Task: estimate the r2SCAN meta-GGA result for a dilute Au dopant in intermetallic MgNi2Sn (space group Fm-3m) (remark: it replaces Sn).
Answer: heat of solution at saturation 0.74 eV and change of volume -2.7 Å³ per solute atom

Q: What does r2SCAN meta-GGA give for dilute N_{C} in titanium aluminum carbide (Ti3AlC2) (space group P6_3/mmc)?
A: The heat of solution at saturation is -0.25 eV and the change of volume is -2.0 Å³ per solute atom.

Q: What does r2SCAN meta-GGA give for a dilute Mg dopant in L12 FeNi3 (space group Pm-3m) (remark: it replaces Fe)?
A: The heat of solution at saturation is 0.19 eV and the change of volume is 3.0 Å³ per solute atom.

Task: estimate the r2SCAN meta-GGA result for a dilute Mn dopant in intermetallic WCo3 (space group P-6m2) (remark: it replaces W; Another defect let the crystal relax to a form that is 4 meV per atom lower, so the crystal may be unstable, though in a metal so small a gain may come from the sampling of k-points).
Answer: heat of solution at saturation -0.45 eV, change of volume -4.3 Å³ per solute atom and solute moment 2.8 μB